formula & symmetry & case & functional & remark & result \\
\hline
intermetallic Ti$_2$NbRh$_3$ & P4/mmm, #123 & - & PBEsol & - & electronic DOS in a window of about ±0.2 eV centered on the Fermi energy 0.949 states/eV per atom; G$_{VRH}$ 62.88 GPa; modulus of elasticity (Hill average) 172.3 GPa; elastic stiffness constant C$_{11}$ 318.4 GPa; elastic stiffness constant C$_{12}$ 129.8 GPa; elastic stiffness constant C$_{13}$ 203.1 GPa \\
intermetallic CrPt$_5$ & P4/mmm, #123 & (110) face, 7.7 Å film & r2SCAN & - & electronic DOS in a window of about ±0.2 eV centered on the Fermi energy 1.073 states/eV per atom; spin polarization near E$_F$ 33.64 %; maximum spin magnetic moment on a single atom 3.749 μB \\
VWAsP & Pmn21 & (010) surface, 5.7 Å film & r2SCAN+D3(BJ)-ATM & - & electronic DOS in a window of about ±0.2 eV centered on the Fermi energy 0.717 states/eV per atom \\
ZrAg2 & I4/mmm & (100) surface, 8.8 Å film & WC & - & electronic DOS in a window of about ±0.2 eV centered on the Fermi energy 0.760 states/eV per atom \\
WTiSi2 & Pmn21 & (100) surface, 7.9 Å film & PBEsol & - & electronic DOS in a window of about ±0.2 eV centered on the Fermi energy 0.764 states/eV per atom \\
SrIr2As2 & I4/mmm & (100) surface, 4.0 Å film & PBEsol & - & electronic DOS in a window of about ±0.2 eV centered on the Fermi energy 0.916 states/eV per atom \\
cobalt germanide (Co$_2$Ge$_3$) & - & thin (010)-oriented layer, about 10 Å thick & vdW-DF3-opt1 & - & electronic DOS in a window of about ±0.2 eV centered on the Fermi energy 0.449 states/eV per atom \\
intermetallic BaScSn & P4/nmm, #129 & (100) face, 5.0 Å film & EV93 & - & electronic DOS in a window of about ±0.2 eV centered on the Fermi energy 1.779 states/eV per atom \\
intermetallic ZrPdNiSn & F$\bar{4}$3m, #216 & - & PBEsol & - & electronic DOS in a window of about ±0.2 eV centered on the Fermi energy 0.518 states/eV per atom; ⟨v$_F$⟩ 4.089 10⁵ m/s; G$_{VRH}$ 30.59 GPa; modulus of elasticity (Hill average) 86.34 GPa; elastic stiffness constant C$_{11}$ 174.5 GPa; elastic stiffness constant C$_{12}$ 156.0 GPa \\
FeCo3 & P-3m1 & (10-10) surface, 8.5 Å film & PBEsol & doubtful & electronic DOS in a window of about ±0.2 eV centered on the Fermi energy 1.159 states/eV per atom; spin polarization near E$_F$ -34.57 %; maximum spin magnetic moment on a single atom 2.654 μB \\
intermetallic TiAg$_4$ & I4/m, #87 & (100) face, 16.1 Å film & r2SCAN & - & electronic DOS in a window of about ±0.2 eV centered on the Fermi energy 0.637 states/eV per atom \\
intermetallic Mg$_5$In$_2$Sn$_2$ & - & thin (001)-oriented layer, about 12 Å thick (on the ordered crystal's own axes), with Al for the outermost In & r2SCAN & doubtful & electronic DOS in a window of about ±0.2 eV centered on the Fermi energy 0.349 states/eV per atom \\
intermetallic Co$_4$Pt & I4/m, #87 & (110) face, 8.0 Å film & PBEsol & - & electronic DOS in a window of about ±0.2 eV centered on the Fermi energy 1.237 states/eV per atom; spin polarization near E$_F$ -68.37 %; maximum spin magnetic moment on a single atom 2.004 μB \\
intermetallic Y$_2$RuCo & Fm$\bar{3}$m, #225 & (110) face, 11.8 Å film & HSE12s & - & electronic DOS in a window of about ±0.2 eV centered on the Fermi energy 0.523 states/eV per atom; spin polarization near E$_F$ -22.73 %; maximum spin magnetic moment on a single atom 1.916 μB \\
niobium titanium carbide (NbTi$_2$C$_3$) & P$\bar{3}$m1, #164 & - & HSEsol & - & electronic DOS in a window of about ±0.2 eV centered on the Fermi energy 0.212 states/eV per atom \\
intermetallic Ba$_6$IrPt & R$\bar{3}$, #148 & (11$\bar{2}$0) face, 11.4 Å film & PBEsol & - & electronic DOS in a window of about ±0.2 eV centered on the Fermi energy 0.982 states/eV per atom \\
Ti4CO5 & C2/m & (100) surface, 6.1 Å film & r2SCAN & doubtful & electronic DOS in a window of about ±0.2 eV centered on the Fermi energy 0.385 states/eV per atom \\
marcasite-type NiSe2 & Pnnm & (001) surface, 7.3 Å film & LDA & - & electronic DOS in a window of about ±0.2 eV centered on the Fermi energy 0.457 states/eV per atom \\
intermetallic LaAgPb & P6$_3$mc, #186 & - & HISS+SOC & - & electronic DOS in a window of about ±0.2 eV centered on the Fermi energy 0.120 states/eV per atom \\
Ni2AgCuAl6 & P3m1 & - & PBEsol & - & electronic DOS in a window of about ±0.2 eV centered on the Fermi energy 0.199 states/eV per atom; G$_{VRH}$ 75.86 GPa; modulus of elasticity (Hill average) 189.1 GPa; elastic stiffness constant C$_{11}$ 215.4 GPa; elastic stiffness constant C$_{12}$ 84.81 GPa; elastic stiffness constant C$_{13}$ 63.74 GPa \\
lanthanum rhodium aluminum germanide (La$_3$RhAl$_3$Ge$_2$) & P$\bar{6}$2m, #189 & (10$\bar{1}$0) face, 18.7 Å film & HISS & - & electronic DOS in a window of about ±0.2 eV centered on the Fermi energy 0.343 states/eV per atom \\
intermetallic CoNiCu$_2$ & P$\bar{6}$m2, #187 & (11$\bar{2}$0) face, 4.9 Å film & PBEsol & - & electronic DOS in a window of about ±0.2 eV centered on the Fermi energy 1.065 states/eV per atom; spin polarization near E$_F$ -67.20 %; maximum spin magnetic moment on a single atom 1.834 μB \\
intermetallic BaRhIrSn$_2$ & I$\bar{4}$m2, #119 & (100) face, 4.4 Å film & PBEsol & - & electronic DOS in a window of about ±0.2 eV centered on the Fermi energy 0.812 states/eV per atom \\
La$_3$Co$_2$Si$_2$N$_3$ & I4/mmm, #139 & (100) face, 7.5 Å film & HSE06 & - & electronic DOS in a window of about ±0.2 eV centered on the Fermi energy 0.222 states/eV per atom \\